First-principles data

* near-interface Ga vacancy, SiO2 on (1-100) GaN, d = 6.2 Å from interface 2 into GaN, NN: 4 N: r2SCAN (remark: one site in one model; the defect moves or rebonds away from this site; the same calculation in HSE06 missed its lab check) transition level above valence band of GaN (+3/+2) 0.05 eV, transition level above valence band of GaN (+2/0) 0.08 eV
* C_N near the Al2O3/GaN(0001) interface, 1.5 Å from the Al2O3/Ga-face GaN(0001) interface (interface 1), on the GaN side: r2SCAN (remark: one site in one model; a metastable level in HSE06; includes a wider rearrangement of the stack; the same calculation in HSE06 missed its lab check) transition level above valence band of GaN (+2/+1) 0.54 eV